Within r2SCAN, TiSi4C5 (P3m1) is found to have an ε(0) of 13.2.
Within MACE-MPA-0 (machine-learned potential), Al2RuW (I4/mmm) (remark: without LO-TO splitting) is found to have a highest optical phonon frequency at Γ of 343 1/cm.
Na2LaScTe4 (P2/m) was studied in PBEsol (remark: doubtful), where its mean electronic dielectric constant ε∞ equals 8.379 and its polarization-averaged long-wavelength refractive index equals 2.895.
PtRh2Ru (I-4m2) (ε_[001] = +1.5%, uniaxial) was studied in WC, where its D(E) averaged from about 0.2 eV below to about 0.2 eV above EF equals 1.198 states/eV per atom, its mean carrier speed at the Fermi energy equals 4.455 10⁵ m/s, its ΔE vs. the undeformed cell equals 3.081 meV/atom and its applied uniaxial stress (σ > 0 for tension) equals 4.973 GPa.
Sn2CaSe3 (P-3m1) was studied in LDA (remark: doubtful: the gap is so narrow that the bands may be inverted), where its CBM effective mass equals 0.13 m_e.
Within r2SCAN+D3(BJ), Sn3SSe5 (P3m1) is found to have a CBM effective mass of 0.35 m_e.
Within r2SCAN, InSr2NaBr6 (R3) is found to have a V/N of 36.7 Å3/atom.
CoSi2N2S2 (C2/m) (pressurized to 2 GPa) was studied in rev-vdW-DF2, where its max. atomic spin moment ms equals 0.943 Bohr magnetons.
Within PBEsol, TaSi3Ge4 (R3m) is found to have a V/N of 21.9 Å3/atom.
Within SCAN+rVV10, InGaAlN3 (P3m1) (-3% biaxial strain in the (11-20) plane) is found to have a ΔE vs. the undeformed cell of 27.30 meV/atom and an avg. in-plane stress (+ = tension) of -11.57 GPa.
Within PBEsol, CdPt3 (R-3m) is found to have a V/N of 15.7 Å3/atom.
Zr2NbC (Cmcm) (+2% biaxial strain parallel to (010)) was studied in PET-OMat-S (machine-learned potential), where its lowest optical-branch frequency at the BZ center (negative for an imaginary mode) equals -38.68 1/cm.
CuNi (Pm-3m) was studied in r2SCAN+SOC, where its net magnetic moment μ equals 0.11 μ_B/atom.
CrTiN (P4/nmm) was studied in PET-OMat-S (machine-learned potential), where its lowest optical-branch frequency at the BZ center (negative for an imaginary mode) equals 177.2 1/cm.
HfBaN2 (I-42d) was studied in SOGGA, where its hole eff. mass (directional harmonic avg.) equals 0.805 m_e.
Within r2SCAN, Pd2LaSrSb2 (P-3m1) is found to have a lowest optical-branch frequency at the BZ center (negative for an imaginary mode) of 44.91 1/cm.
In2LuBa (P4/mmm) was studied in r2SCAN, where its E_form equals -0.53 eV/atom.
Ge4S7Te (Pm) was studied in rVV10, where its E_form equals -0.23 eV/atom.
BaSr3Ca2S6 (Cm) was studied in r2SCAN, where its ε(0) equals 11.3.
GaScAg2SSe3 (P1) was studied in SevenNet-l3i5 (machine-learned potential), where its V/N equals 26.3 Å3/atom.
Pd2Ta (Immm) (+3.6% biaxial strain parallel to (001)) was studied in PBEsol (remark: without LO-TO splitting), where its highest optical phonon frequency at Γ equals 209 1/cm.
Within r2SCAN, 4H-silicon carbide is found to have a unit-cell parameter a of 3.077 Å, a c of 10.07 Å, a crystallographic density Dx of 3.225 g/cm^3 and a ⟨dNN⟩ of 1.884 Å. In the lab, it shows a = 3.073, c = 10.053 Å (4H, 300 K, X-ray diffraction) and a density of 3.2 g/cm³ (4H).
β-hafnium nitride bromide (R-3m) was studied in GW (G₀W₀@r2SCAN), where its calculated smallest valence-to-conduction band gap at the same k-point equals 3.578 eV.
Hg3STe2 (C2) was studied in PBEsol, where its maximum zone-centre vibrational frequency of the computational cell equals 304.6 1/cm.